[DFT-r2SCAN] ZnGaON in Pmc2_1, orthorhombic: maximum longitudinal piezoelectric coefficient e_33* = 0.64 C m⁻², maximum longitudinal piezoelectric coefficient d_33* = 3.9 pC/N, maximum shear piezoelectric coefficient d = 6.4 pC/N, hydrostatic charge coefficient d_h (absolute value) = 1.2 pC/N, longitudinal g_max = 36.8 mV m/N, maximum thickness-mode electromechanical coupling coefficient k_t² = 1.4 %
[DFT-r2SCAN] rubidium hydrogen selenate (RbHSeO4) in P1, triclinic: maximum longitudinal piezoelectric coefficient e_33* = 0.19 C m⁻², maximum longitudinal piezoelectric coefficient d_33* = 7.7 pC/N, maximum shear piezoelectric coefficient d = 14.0 pC/N, hydrostatic charge coefficient d_h (absolute value) = 4.2 pC/N, longitudinal g_max = 137 mV m/N, maximum thickness-mode electromechanical coupling coefficient k_t² = 1.8 %
[r2SCAN and HSE06] ScTaNbO6 in P4_2nm, tetragonal: maximum longitudinal piezoelectric coefficient e_33* = 0.08 C m⁻², maximum longitudinal piezoelectric coefficient d_33* = 0.9 pC/N, maximum shear piezoelectric coefficient d = 2.9 pC/N, hydrostatic charge coefficient d_h (absolute value) = 1.1 pC/N, longitudinal g_max = 2.2 mV m/N, maximum thickness-mode electromechanical coupling coefficient k_t² = 0.0 %
[r2SCAN+U and HSE06] ScIn2CrO6 in R3, rhombohedral: maximum longitudinal piezoelectric coefficient e_33* = 1.09 C m⁻², maximum longitudinal piezoelectric coefficient d_33* = 5.8 pC/N, maximum shear piezoelectric coefficient d = 5.7 pC/N, hydrostatic charge coefficient d_h (absolute value) = 3.0 pC/N, longitudinal g_max = 39.9 mV m/N, maximum thickness-mode electromechanical coupling coefficient k_t² = 3.3 %
[DFT-r2SCAN] CaZnO2 in Pna2_1, orthorhombic: maximum longitudinal piezoelectric coefficient e_33* = 2.25 C m⁻², maximum longitudinal piezoelectric coefficient d_33* = 248 pC/N, maximum shear piezoelectric coefficient d = 303 pC/N, hydrostatic charge coefficient d_h (absolute value) = 69.3 pC/N, longitudinal g_max = 313 mV m/N, maximum thickness-mode electromechanical coupling coefficient k_t² = 39.5 %
[r2SCAN+rVV10 and r2SCAN] 3R-tungsten(IV) sulfide: maximum longitudinal piezoelectric coefficient e_33* = 0.35 C m⁻², maximum longitudinal piezoelectric coefficient d_33* = 1.8 pC/N, maximum shear piezoelectric coefficient d = 3.6 pC/N, hydrostatic charge coefficient d_h (absolute value) = 1.7 pC/N, longitudinal g_max = 36.5 mV m/N, maximum thickness-mode electromechanical coupling coefficient k_t² = 0.4 %
[DFT-r2SCAN] BaTaAsO6 in P312, trigonal: maximum longitudinal piezoelectric coefficient e_33* = 0.16 C m⁻², maximum longitudinal piezoelectric coefficient d_33* = 2.5 pC/N, maximum shear piezoelectric coefficient d = 7.3 pC/N, hydrostatic charge coefficient d_h (absolute value) = 0.0 pC/N, longitudinal g_max = 18.9 mV m/N, maximum thickness-mode electromechanical coupling coefficient k_t² = 0.1 %
[DFT-r2SCAN] Y2GeMoO8 in I-4, tetragonal: maximum longitudinal piezoelectric coefficient e_33* = 1.52 C m⁻², hydrostatic charge coefficient d_h (absolute value) = 0.0 pC/N, maximum thickness-mode electromechanical coupling coefficient k_t² = 8.3 %, maximum thickness-shear-mode (TSM) coupling coefficient k² = 46.7 %, maximum effective transverse piezoelectric coefficient e_31,f = 3.11 C m⁻², (e_31,f²/ε)_max = 51.8 GPa
[DFT-r2SCAN] low-cristobalite aluminium orthophosphate: maximum longitudinal piezoelectric coefficient e_33* = 0.25 C m⁻², maximum longitudinal piezoelectric coefficient d_33* = 2.9 pC/N, maximum shear piezoelectric coefficient d = 5.4 pC/N, hydrostatic charge coefficient d_h (absolute value) = 0.0 pC/N, longitudinal g_max = 84.6 mV m/N, maximum thickness-mode electromechanical coupling coefficient k_t² = 3.2 %
[DFT-r2SCAN] half-Heusler DyNiSb: maximum longitudinal piezoelectric coefficient e_33* = 0.40 C m⁻², maximum longitudinal piezoelectric coefficient d_33* = 3.8 pC/N, maximum shear piezoelectric coefficient d = 6.6 pC/N, hydrostatic charge coefficient d_h (absolute value) = 0.0 pC/N, longitudinal g_max = 21.3 mV m/N, maximum thickness-mode electromechanical coupling coefficient k_t² = 0.5 %
[DFT-r2SCAN] Ag3AuSe2 in R32: maximum longitudinal piezoelectric coefficient e_33* = 0.21 C m⁻², maximum longitudinal piezoelectric coefficient d_33* = 13.5 pC/N, maximum shear piezoelectric coefficient d = 28.7 pC/N, hydrostatic charge coefficient d_h (absolute value) = 0.0 pC/N, longitudinal g_max = 97.5 mV m/N, maximum thickness-mode electromechanical coupling coefficient k_t² = 0.5 %
[r2SCAN+rVV10 and r2SCAN] ordered CdTe0.2S0.8 in I-4m2, tetragonal: maximum longitudinal piezoelectric coefficient e_33* = 0.29 C m⁻², maximum longitudinal piezoelectric coefficient d_33* = 6.6 pC/N, maximum shear piezoelectric coefficient d = 11.7 pC/N, hydrostatic charge coefficient d_h (absolute value) = 0.0 pC/N, longitudinal g_max = 75.9 mV m/N, maximum thickness-mode electromechanical coupling coefficient k_t² = 1.1 %
[PBEsol+U] BaEu2PtO5 in P-4b2, tetragonal: maximum longitudinal piezoelectric coefficient e_33* = 0.00 C m⁻², maximum longitudinal piezoelectric coefficient d_33* = 0.0 pC/N, maximum shear piezoelectric coefficient d = 0.0 pC/N, hydrostatic charge coefficient d_h (absolute value) = 0.0 pC/N, longitudinal g_max = 0.0 mV m/N, maximum thickness-mode electromechanical coupling coefficient k_t² = 0.0 %
[r2SCAN+rVV10 and r2SCAN] CdZn4Te4Se in Imm2: maximum longitudinal piezoelectric coefficient e_33* = 0.01 C m⁻², maximum longitudinal piezoelectric coefficient d_33* = 0.2 pC/N, maximum shear piezoelectric coefficient d = 0.4 pC/N, hydrostatic charge coefficient d_h (absolute value) = 0.1 pC/N, longitudinal g_max = 1.9 mV m/N, maximum thickness-mode electromechanical coupling coefficient k_t² = 0.0 %
[r2SCAN+U and HSE06] CrGeSbO6 in P4_2nm, tetragonal: maximum longitudinal piezoelectric coefficient e_33* = 0.02 C m⁻², maximum longitudinal piezoelectric coefficient d_33* = 0.1 pC/N, maximum shear piezoelectric coefficient d = 0.2 pC/N, hydrostatic charge coefficient d_h (absolute value) = 0.0 pC/N, longitudinal g_max = 0.8 mV m/N, maximum thickness-mode electromechanical coupling coefficient k_t² = 0.0 %
[r2SCAN and HSE06] Gd11Y5O24 in C2, monoclinic: maximum longitudinal piezoelectric coefficient e_33* = 0.02 C m⁻², maximum longitudinal piezoelectric coefficient d_33* = 0.1 pC/N, maximum shear piezoelectric coefficient d = 0.1 pC/N, hydrostatic charge coefficient d_h (absolute value) = 0.1 pC/N, longitudinal g_max = 0.8 mV m/N, maximum thickness-mode electromechanical coupling coefficient k_t² = 0.0 %